With rev-vdW-DF2, we obtain for AlH(CH3)2 adsorbed on Al-terminated θ-CuAl2(001) precovered with 2.2 Me-amd per nm² (1.83 nm² cell, Me-amd: N,N'-dimethylacetamidinate) (remark: this method missed its lab check on clean surfaces; the layer has a lower arrangement that the search missed; the clean surface's cell may differ in width) an E<sub>ads</sub> − E<sub>ads</sub>(clean surface), positive if weaker of -0.48 eV.
With r²SCAN+rVV10, we obtain for the reaction O-GaEt2* + H2O2 → O-GaEt(OEt)* + H2O (oxidant's insertion; following O-H* + GaEt3 → O-GaEt2* + C2H6; the grafted Ga is bonded to one O and one OH of the surface) on α-cristobalite SiO2(101) with 4.9 single silanols per nm² (1.63 nm² cell) a ZPE(adsorbed pre-reaction complex) − ZPE(separated reactants) of 0.06 eV and a ZPE correction to the reaction energy from separated reactants to separated products of -0.01 eV.
Calculations on the SiH<sub>4</sub>* + Br* → SiH<sub>3</sub>* + HBr* step on Si-terminated MoSi<sub>2</sub>(112) (tetragonal phase) at 6.5 nm⁻² Br precoverage (periodic surface cell of 1.24 square nanometres) with harmonic transition-state theory on optB88-vdW//rev-vdW-DF2 (remark: the same calculation in rev-vdW-DF2 missed its lab check on clean surfaces' barriers; the surface itself rearranges; the layer has a lower arrangement that the search missed; the layer rearranges into a higher form than its reference, and a lower one may exist) yield a log10 of the forward rate constant in s⁻¹ at 200 °C, per site at unit coverages of -11.0, a log10 of the forward rate constant in s⁻¹ at 300 °C, per site at unit coverages of -6.9 and a log10 of the forward rate constant in s⁻¹ at 400 °C, per site at unit coverages of -4.1.
With HSE06 ΔSCF on r²SCAN geometries, we obtain for a defect pair of germanium substituting for aluminum and yttrium substituting for aluminum (GeAl–YAl) in alpha-alumina (charge -1, atom: Ge with 6 O at 2.06 to 2.32 Å, part of the defect) (remark: such values missed their lab check) a Ge 2p binding energy minus that of germanium substituting for aluminum in charge state +1 of -2.96 eV.
Calculations on aqueous OH⁻ attack on the Si-H bond in SiH<sub>2</sub>(CH<sub>3</sub>)-H as a cluster model of hydrogen-rich SiC or SiCO (1 M etchant, 3 more waters treated explicitly, associative channel, distinct from the lowest-lying path found) with r²SCAN-D4/SMD//B3LYP-D4 (remark: this method missed its lab check) yield a Gibbs free energy barrier at 25 °C (largest rise from the reactants or any preceding minimum) of 69.3 kJ mol⁻¹.
Calculations on a defect pair of copper substituting for zinc and sulfur substituting for oxygen (CuZn–SO) in wurtzite zinc oxide (energetically preferred configuration in each charge state) with hybrid DFT (HSE06) (remark: not checked against measurements) yield a (+/0) charge transition level above the VBM of 0.51 eV, a pressure derivative of the (+1/0) level position above the valence-band maximum of -6 meV/GPa and a d(E<sub>C</sub> − E<sub>T</sub>)/dp, +1/0 level of 22 meV/GPa.
With optB86b-vdW on r²SCAN geometries, we obtain for chromium interstitial migration in zirconium [P6<sub>3</sub>/mmc, No. 194] a magnetic moment of Cr in the lowest-energy state of 0 Bohr magnetons.
With transition-state theory on RPBE//r²SCAN+rVV10, we obtain for the reaction TiCl3* → TiCl2* + Cl* (further dissociation; following TiCl4 → TiCl3* + Cl*; the grafted Ti is bonded to two Ge of the surface) on bare p(2×2) reconstruction of Ge(100), dimers buckled (1.28 nm² simulation cell) (remark: not checked against measurements; a spin crossing wasn't calculated) a log10 of the rate coefficient for crossing the barrier, in s⁻¹, at 100 °C of -10.2, a log10 of the rate coefficient for crossing the barrier, in s⁻¹, at 200 °C of -5.4, a log10 of the rate coefficient for crossing the barrier, in s⁻¹, at 300 °C of -2.3 and a log10 of the rate coefficient for crossing the barrier, in s⁻¹, at 400 °C of -0.1.
With r²SCAN+rVV10, we obtain for the band of the up-and-down vibration of H bonded to three Mo (mixed with the in-plane vibration of H bonded to three Mo; one mode per cell) at the reacting site after the step H2O → OH* + H* (H2O dissociates at a bond to H) on bare Mo(110) surface (slab model with a cell area of 1.1 nm²) (remark: not checked against measurements; the product may have lower forms) an infrared band strength per cell for out-of-plane polarisation of 1.3 km/mol.
With harmonic transition-state theory on rev-vdW-DF2, we obtain for the ALD surface step H<sub>2</sub>O* + F* → HF* + OH* on Ru(0001) with 11.8 nm⁻² of preadsorbed F (periodic surface cell of 1.02 square nanometres) (remark: this method missed its lab check on clean surfaces' barriers) a log10 of the forward rate constant in s⁻¹ at 200 °C, per site at unit coverages of 2.6, a log10 of the forward rate constant in s⁻¹ at 300 °C, per site at unit coverages of 4.4 and a log10 of the forward rate constant in s⁻¹ at 400 °C, per site at unit coverages of 5.7.
With RPBE, we obtain for diffusion of In along the coincidence interface between Rh(111) and Ti-terminated TiN(111) (commensurate 16:13 interface supercell, rotated 13.9°, TiN strained -0.4%/-0.4%) (remark: the same calculation in r2SCAN missed its lab check; an idealized interface; metastable, as the host can rebuild around the defect) an energy of the In–vacancy pair on the Rh lattice sites above the In ground-state configuration there of 1.15 eV.
Calculations on the etch step (*Ge)SiCl3 + *Si-Cl → *Ge-*Si + SiCl4(g), where the two that stay were already bonded before the step (SiCl4 leaving, with a neighbour's Cl; once the site has reacted with 2 Cl2; Ge in place of two of the site's Si neighbours) on dimer-reconstructed Si(100)-(2×1) surface with each dimer atom capped by one Cl (in-plane supercell area: 1.18 nm2) with rev-vdW-DF2//r²SCAN+rVV10 (remark: not checked against measurements; includes the strain of a crowded layer; the atom is taken from another neighbour than the equation's) yield a reaction energy to the separated products, at the best site found of -1.57 eV.
Calculations on near-interface In_P in the pseudomorphic In<sub>0.5</sub>Ga<sub>0.5</sub>As/InP(001) heterostructure (8.1 Å into the InP from interface 1, at a site bonded to 4 In, Fermi level at the VBM of In0.5Ga0.5As, against tetragonal In and black P) with hybrid DFT (HSE06) (remark: one site in one model; not converged with the cell's size; a hybrid's energy for a metal is a doubtful reference; not checked against measurements) yield a formation energy for a defect charge of +2 of 3.10 eV.
With r²SCAN+rVV10, we obtain for the W/o-Hf<sub>0.5</sub>Zr<sub>0.5</sub>O<sub>2</sub>/W stack in short circuit ((001)-oriented Pca2_1 film, (110)-oriented metal) (8 cation planes thick, ordered alloy, bcc W strained to fit the film, abrupt single-domain model, polarization counted from cubic fluorite, with V in place of all the outermost cations and 1/2 O added for each outermost cation at its top interface, polarized away from the top interface, at the interface that the polarization points toward) (remark: not checked against measurements) an interface distance d from the film's terminal cations to the electrode's first atomic layer of 2.57 Å, a buckling of the first electrode layer of 0.35 Å, an area-normalized Bader charge of the adjacent half-electrode of 0.00 e/nm², a mean Bader charge on the outermost oxygen atoms of the film of -1.26 e and a maximum protrusion of film oxygen beyond the film's outermost cations of 0.92 Å.
Calculations on an O atom (bonded to 2 In and 1 Zn; 3.63 Å from the defect) at interstitial H (charge +1; as a hydroxyl; nearest metals Zn at 2.4 Å, Zn at 2.5 Å, Zn at 2.5 Å, In at 2.6 Å and In at 3.0 Å) in amorphous In-Ga-Zn oxide (In:Ga:Zn = 2:1:2) with LAK on r²SCAN geometries (remark: such values missed their lab check; a learned potential made the glass; includes a lasting rearrangement of the glass) yield a ¹⁷O quadrupole coupling C_Q (eQV_zz/h) of 4.94 MHz.
Calculations on the gas-phase protolysis RuOF3I + HI → RuOF2I2 + HF with r²SCAN-D4//ωB97X-D3(BJ) (remark: the same calculation in ωB97M-V missed its lab check on transition metals' reaction enthalpies) yield a ΔH<sub>rxn</sub> at 298 K of -63.0 kJ mol⁻¹.
With DFT (r2SCAN), we obtain for an O atom (bonded to 3 In and 1 Ga; 2.96 Å from the defect) at interstitial H (charge -1; as a hydroxyl; nearest metals Ga at 2.7 Å, Ga at 2.7 Å, In at 2.8 Å, In at 2.8 Å and Ga at 3.2 Å) in amorphous indium gallium oxide with an atomic In:Ga ratio of 3:1 (remark: such values missed their lab check; a learned potential made the glass; metals trap two of the electrons, and in HSE06 such forms are almost never as stable as charge +1; includes a lasting rearrangement of the glass; the sign means little, as η is near 1) a ¹⁷O quadrupole coupling C_Q (eQV_zz/h) of -2.00 MHz and an asymmetry parameter η of the electric field gradient tensor of 0.95.
With DFT (r2SCAN), we obtain for an O atom (bonded to 1 In and 3 Zn; 3.44 Å from the defect) at interstitial H (charge -1; as a hydroxyl; nearest metals Zn at 2.3 Å, Zn at 2.5 Å, Zn at 2.7 Å, In at 2.7 Å and In at 2.7 Å) in amorphous indium zinc oxide with an atomic In:Zn ratio of 1:3 (remark: such values missed their lab check; a learned potential made the glass; it may ionize in a larger cell; metals trap two of the electrons, and in HSE06 such forms are almost never as stable as charge +1) a ¹⁷O quadrupole coupling C_Q (eQV_zz/h) of -1.39 MHz and an asymmetry parameter η of the electric field gradient tensor of 0.33.
With ωB97M-V/C-PCM//B3LYP-D4, we obtain for aqueous-phase oxidation by the HO<sub>2</sub>⁻ anion of the Si–H bond in SiGe modeled as a SiH(GeH<sub>3</sub>)(OH)–H cluster (reactants plus 3 explicit H2O, etchant conc. 1 M, multistep oxidative route) (remark: this method missed its lab check; the change with temperature is unreliable; probably too high, as this functional overestimates saddles with a long O-O bond) a log10 of the per-bond transition state theory rate in s⁻¹ at 80 °C in 1 M etchant of 3.9.
Calculations on the gas-phase protolysis MoO2(acac)2 + (CH3)3CNH2 → MoO2((CH3)3CNH)(acac) + Hacac (Hacac: acetylacetone (enol), acac: acetylacetonate) with ωB97X-D3(BJ) yield a change in entropy from reactants to products at 298 K and 1 bar of 20.2 J/(mol K) and a ΔZPVE from reactants to products of -0.7 kJ mol⁻¹.
With r²SCAN+rVV10, we obtain for a surface N atom (bonded to 3 Al, and to Si of the adsorbate; 0.1 Å above the adsorbate-free surface's top heavy atom) beside intact adsorbed SiH2I2 on clean AlN(10-10) surface (areal coverage of 1.08 per square nanometer) (remark: at best metastable, as a reacted form is lower) a d<sub>min</sub>(N–Al) of 1.93 Å, a longest N–Al bond length of 1.96 Å and a r(N_surf–Si_ads) of 1.73 Å.
Calculations on a defect pair of arsenic substituting for nitrogen and calcium substituting for gallium (AsN–CaGa) in wurtzite gallium nitride (charge +2, spin 1/2, about C1 symmetry, nucleus: As with 1 N at 1.88 Å and 2 Ga at 2.36 to 2.38 Å, part of the defect and with the most spin) with hybrid DFT (HSE06) yield an eQV_zz/h at the ⁷⁵As nucleus of -227 MHz, a η<sub>Q</sub> of 0.42, a spin-up minus spin-down electron count in the atom's Voronoi cell of 0.443 electrons, a net s-electron spin within the atom's projector augmented-wave sphere of 0.009 electrons, a local p-channel spin population (PAW-sphere projection) of 0.254 electrons and a d contribution to the site's PAW-sphere spin magnetisation of 0.003 electrons.
With PBEsol on r²SCAN geometries, we obtain for interstitial F (1.6 Å into the electrode from the electrode's outer plane that the polarization points towards; nearest its centre are F at 0.0 Å, Ti at 2.1 Å and Ti at 2.1 Å) in a stack of o-phase Hf<sub>0.5</sub>Zr<sub>0.5</sub>O<sub>2</sub> MIM stack (TiN(111) electrodes, O excess of 5.6 atoms nm⁻²) (remark: atoms' shifts narrowly missed their lab check; one small model of the interface; the oxide has a head-to-head domain wall; includes a wider rearrangement of the stack; atoms move off their sites; the defect has rebonded away from its first site) an average initial-state Ti 2p BE shift due to the defect for 3 atoms 2.1 Å from its center of 0.03 eV, an initial-state shift in the 1s binding energy of one nitrogen atom caused by the defect centered 2.3 Å away of -1.64 eV, an initial-state shift in the 2p binding energy of one titanium atom caused by the defect centered 2.4 Å away of 0.16 eV, an initial-state shift in the 2p binding energy of one titanium atom caused by the defect centered 2.5 Å away of 0.03 eV, an average initial-state N 1s BE shift due to the defect for 2 atoms 2.6 Å from its center of 0.02 eV and an initial-state shift in the 1s binding energy of one nitrogen atom caused by the defect centered 2.7 Å away of 0.07 eV.
Calculations on an In atom (bonded to 6 O; 2.77 Å from the defect) at interstitial H (charge +1; as a hydroxyl; nearest metals Ga at 2.4 Å, Ga at 2.5 Å, Ga at 2.6 Å, In at 2.8 Å and Ga at 2.8 Å) in amorphous indium gallium oxide with an atomic In:Ga ratio of 1:5 with LAK on r²SCAN geometries (remark: such values missed their lab check, which had only other elements; a learned potential made the glass) yield a quadrupole coupling constant C_Q of ¹¹⁵In of -118 MHz.